Formula & System & Theory & Remark & Einstein wavenumber ν̃_E in the stiffest direction with the remaining atoms held fixed [cm^-1] \\
\hline
4H-silicon carbide & defect pair of Ga at the Si position and O at the C position, 4H polytype, charge -1, C1 symmetry, atom: the defect's O, with 2 Si and 1 Ga as neighbours & HSE06 at r2SCAN's lattice & the structure may be metastable in r2SCAN & 781 \\